DFT results

We ran PBE0-D3(BJ)//ωB97X-D3(BJ) on the gas-phase ion-pair formation e⁻ + Sn(OH)(dmamp) → Sn(dmamp)⁺ + OH⁻ + e⁻ (dmamp: 1-dimethylamino-2-methyl-2-propoxo) (remark: not checked against measurements) and found that its thermochemical threshold Eth(0 K) is 7.77 eV.

We ran ωB97M-V//ωB97X-D3(BJ) on the gas-phase dissociative ionization e⁻ + SnMeF3 → SnF3⁺ + CH3 + 2 e⁻ (remark: not checked against measurements) and found that its thermochemical threshold Eth(0 K) is 13.20 eV.

When the gas-phase dissociative electron attachment e⁻ + c-C4H2F4 → C4HF4⁻ (SMILES FC1(F)[C]=CC1(F)F) + H (parent molecule: 3,3,4,4-tetrafluorocyclobutene) is calculated with B2GP-PLYP-D3(BJ)//ωB97X-D3(BJ) (remark: not checked against measurements), the thermochemical threshold Eth(0 K) is 2.29 eV.

We ran PBE0-D3(BJ)//ωB97X-D3(BJ) on the gas-phase dissociative ionization e⁻ + SiH3CH2SiH2Me → SiH3CHSiH2CH3 + H⁺ + 2 e⁻ (parent molecule: 1,3-disilabutane) (remark: not checked against measurements) and found that its thermochemical threshold Eth(0 K) is 17.69 eV.